Simulation summary

With DFT (r2SCAN), we obtain for the (10-10) face of wurtzite SnC [P6_3mc] (15.4 Å film, hydrogen-capped) (remark: doubtful: it includes the strain energy of another functional's geometry) a surface energy relative to the bulk and H2 molecules of -0.116 J/m². In the lab, Fe (Im-3m) shows a saturation moment per atom of 2.219 μB (bcc, extrapolated to 0 K). Calculations on alpha-Fe with DFT-PBE yield a magnetic moment of 2.2 μB per atom.